DFT (PBEsol) run on CdSSeTe2Zn3 [Pm] finished: volume per atom = 26 Å3/atom
hybrid DFT (HSE06) run on HgO2 (mercury peroxide) [Pa-3], at 5 GPa (remark: doubtful) finished: calculated minimum direct band gap = 1.011 eV
optB88-vdW run on MoSe6SnTa [P3m1] finished: volume per atom = 24 Å3/atom
rVV10 run on CeCl2H [P63/mmc] finished: magnetic moment = 0.2 μB per atom
hybrid DFT (HSE06) run on La2Se3 [Fddd] finished: a = 8.842 Å, b lattice parameter = 12.23 Å, c lattice constant = 26.01 Å, ρ = 4.863 g/cm3, average nearest-neighbor distance = 2.989 Å, avg. distance from La to its 6 NNs = 3.020 Å; vs experiment: La2Se3 (cubic, I-43d): density 6.15 g/cm³ (theoretical density)
SevenNet-0 (machine-learned potential) run on CoGaRuTi [F-43m] finished: E_f = -0.6 eV/atom
AM05 run on AlNbNiRu [P4mm] finished: E_f = -0.4 eV/atom
WC run on AuBaPd2 [R-3m] finished: density of states within about 0.2 eV of the Fermi energy = 0.387 states/eV per atom, mean Fermi velocity ⟨v_F⟩ = 7.444 10⁵ m/s
r²SCAN+D3(BJ) run on Hg4Se2Te3Zn [Imm2] (remark: doubtful: it includes the strain energy of another functional's geometry) finished: E_f = -0.3 eV/atom
hybrid DFT (HSE06) run on CaRuY2 [P4/mmm] finished: volume per atom = 29 Å3/atom
hybrid DFT (HSE06) run on Pt2RhZn [P4/mmm] finished: elastic stiffness constant C13 = 187.8 GPa, elastic stiffness constant C33 = 307.6 GPa, elastic stiffness constant C44 = 107.4 GPa, Poisson's ratio (Voigt–Reuss–Hill average) = 0.339, aggregate compressional wave velocity V_P = 4.622 km/s, transverse wave speed c_T in a polycrystalline solid = 2.282 km/s
SOGGA run on CsIn2KPb2 [P4mm], +1.12% shear strain between [100] and [001] finished: total energy per atom referenced to zero strain = 0.083 meV per atom, τ_shear = 0.064 GPa
DFT (PBEsol) run on Al6Co4NbTa [I4/mmm], +0.5% biaxial strain in the (100) plane (remark: without LO-TO splitting) finished: top zone-centre optical mode = 390 cm-1
DFT (r2SCAN) run on Mo3TaV4 [P4/mmm] finished: intrinsic resistivity at 300 K = 15 uOhm cm
PET-OMAD-S (machine-learned potential) run on Pb6Se5Te [C2/m] finished: G_H = 21.52 GPa, E_VRH = 55.87 GPa, Poisson's ratio (Voigt–Reuss–Hill average) = 0.298, aggregate compressional wave velocity V_P = 2.995 km/s, transverse wave speed c_T in a polycrystalline solid = 1.605 km/s, Θ_D (elastic) = 173.2 K
RPA@r²SCAN run on IrPZr [F-43m] finished: E_f = -0.9 eV/atom
DFT (PBEsol) run on BaPdZn2 [R-3m] finished: E_f = -0.4 eV/atom
LDA (VWN) run on YbIn2Sb2 [P-3m1] finished: density of states within about 0.2 eV of the Fermi energy = 0.996 states/eV per atom
DFT (PBEsol) run on MgS2Se2Zn3 [R3m] (remark: without LO-TO splitting) finished: top zone-centre optical mode = 313 cm-1
HISS+SOC run on HfMg3Sc6Ti2 [Cmmm] finished: calculated VBM–CBM gap = 0.0 eV
DFT (r2SCAN) run on InGaZnO4 [R3m], -2% uniaxial strain along [0001] finished: total energy per atom referenced to zero strain = 2.771 meV per atom, uniaxial stress (tension positive) = -3.759 GPa
PET-OMat-S+D3(BJ) (machine-learned potential) run on LiPtSiY [F-43m] finished: bulk modulus B_0 = 120 GPa
rev-vdW-DF2 run on AlCaMgPt2 [I-4m2] finished: calculated VBM–CBM gap = 0.0 eV
MN12-SX run on BaC2Fe2 [I4/mmm] finished: calculated VBM–CBM gap = 0.0 eV
PBE0 run on Br2CdCl2Na2 [I4/mmm] finished: calculated minimum direct band gap = 4.679 eV
DFT (PBEsol) run on Au2InPdSb [P3m1], on the lattice of PdNi2InSb finished: calculated VBM–CBM gap = 0.0 eV
PET-OMAD-S (machine-learned potential) run on AlLuZn [Imma] (remark: without LO-TO splitting) finished: top zone-centre optical mode = 368 cm-1
PET-OMAD-S (machine-learned potential) run on ordered Mg0.2Zn0.8Te [I-4] (remark: without LO-TO splitting) finished: top zone-centre optical mode = 255 cm-1
DFT (r2SCAN) run on ordered Ba0.25Sr0.75Al2 [P3m1], on the lattice of BaCa3Al8 finished: density of states within about 0.4 eV of the Fermi energy = 0.443 states/eV per atom
HSE03 run on Y2Rh2PbSi [Imma] finished: volume per atom = 21 Å3/atom
DFT (r2SCAN) run on Cu2HgIr [P4/mmm], on the lattice of Cu2IrZn finished: lowest ω_opt(Γ) (< 0 if imaginary) = 104.0 cm-1
DFT (r2SCAN) run on Co2MgMn [P4/mmm], -0.75% biaxial strain in the (001) plane finished: density of states within about 0.2 eV of the Fermi energy = 0.800 states/eV per atom, mean Fermi velocity ⟨v_F⟩ = 2.500 10⁵ m/s, spin polarization near E_F = -7.02 %, largest atomic spin magnetic moment = 2.567 μ_B, total energy per atom referenced to zero strain = 0.955 meV per atom, average in-plane stress (tensile positive) = -1.796 GPa